Computed values

Si vacancy defect near the (001) Si/Al2O3 interface, 4.6 Å into the Si from interface 2, the lower (001) face of Si against Al2O3, at a site bonded to 4 Si | HSE06 (remark: one site in one model; this method missed its lab check) | Fermi contact coupling of 29Si at the atom carrying the most spin, charge state -3 -724.8 MHz
near-interfacial nitrogen vacancy in the Si3N4/GaN(1-100) system, 2.5 Å into the amorphous Si3N4 from interface 2, at a site bonded to 3 Si | HSE06 (remark: one site in one model; this method missed its lab check) | Fermi contact coupling of 29Si at the atom carrying the most spin, charge state +2 -108.3 MHz
near-interface V_Si in a SiO2/Si0.75Ge0.25(110) stack (Si0.75Ge0.25 strained to Si), 4.7 Å into the Si0.75Ge0.25 from interface 1, at a site bonded to 1 Ge + 3 Si | HSE06 (remark: one site in one model; this method missed its lab check) | Fermi contact coupling of 29Si at the atom carrying the most spin, charge state -1 -445.6 MHz
C vacancy near the 4H-SiC/nitrided SiO2 interface, polar faces, 5.8 Å into the 4H-SiC from interface 2, the C face, (000-1), of 4H-SiC against nitrided SiO2, at a site bonded to 4 Si | HSE06 (remark: one site in one model; this method missed its lab check) | Fermi contact coupling of 29Si at the atom carrying the most spin, charge state -1 -327.5 MHz
a Si vacancy near the interface of Si3N4 on Si(111), 1.7 Å into the Si from interface 1, at a site bonded to 4 Si | HSE06 (remark: one site in one model; the defect moves or rebonds away from this site; this method missed its lab check) | Fermi contact coupling of 29Si at the atom carrying the most spin, charge state +1 -250.9 MHz
a Si vacancy near the interface of HfO2 on Si(001), 1.7 Å into the Si from interface 1, the upper (001) face of Si against HfO2, at a site bonded to 4 Si | HSE06 (remark: one site in one model; the defect moves or rebonds away from this site; this method missed its lab check) | Fermi contact coupling of 29Si at the atom carrying the most spin, charge state -1 -455.1 MHz
single germanium vacancy near the boundary between SiO2 and (001) Si0.5Ge0.5 pseudomorphically strained to silicon, 6.4 Å into the Si0.5Ge0.5 from interface 1, at a site bonded to 2 Ge + 2 Si | HSE06 (remark: one site in one model; this method missed its lab check) | Fermi contact coupling of 29Si at the atom carrying the most spin, charge state -1 -436.2 MHz
near-interface V_O at Si(001)/SiO2, interface model 3, 4.2 Å into the amorphous SiO2 from interface 1, at a site bonded to 2 Si | HSE06 (remark: one site in one model; this method missed its lab check) | Fermi contact coupling of 29Si at the atom carrying the most spin, charge state +1 -1118.0 MHz
V_N–H complex near the SiO2/polar GaN interface, 1.3 Å into the GaN from interface 1, the Ga face, (0001), of GaN against SiO2 | HSE06 (remark: one site in one model; its depth differs with its charge; this method missed its lab check) | Fermi contact coupling of 29Si at the atom carrying the most spin, charge state +1 -306.3 MHz
O vacancy with 2 N in place of 2 O beside it near the interface of amorphous La2O3 on amorphous SiO2, 0.5 Å into the amorphous La2O3 from interface 1 | HSE06 (remark: one site in one model; this method missed its lab check) | Fermi contact coupling of 29Si at the atom carrying the most spin, charge state -1 -349.4 MHz
an N vacancy with added H near the interface of Si3N4 on the polar faces of Al0.25Ga0.75N, 1.2 Å into the amorphous Si3N4 from interface 1, the metal face, (0001), of Al0.25Ga0.75N against Si3N4 | HSE06 (remark: one site in one model; the passivant doesn't stay bonded at the defect; its depth differs with its charge; this method missed its lab check) | Fermi contact coupling of 29Si at the atom carrying the most spin, charge state +3 -183.4 MHz
a regular Si-Si bond with added H near the interface of SiO2 on relaxed Si0.25Ge0.75(001), 0.7 Å into the Si0.25Ge0.75 from interface 2 | HSE06 (remark: one site in one model; this method missed its lab check) | Fermi contact coupling of 29Si at the atom carrying the most spin, charge state 0 -436.2 MHz
O vacancy near the interface of SiO2 on polar Al0.25Ga0.75N surfaces, 1.0 Å into the amorphous SiO2 from interface 1, the metal face, (0001), of Al0.25Ga0.75N against SiO2, at a site bonded to 1 Al + 1 Si | HSE06 (remark: one site in one model; this method missed its lab check) | Fermi contact coupling of 29Si at the atom carrying the most spin, charge state +1 -497.4 MHz